Computed values

According to PBEsol, an uncharged 180° domain wall in an SnS-type monolayer of SiSe (started on a row with an upper metal, two walls per 10 cells) (remark: not checked against measurements; the wall may be at a saddle, and functionals differ widely) has a wall width (from the steepest gradient between rows) of 9.4 Å and a peak polar displacement between the walls as a share of the uniform layer's of 0.91.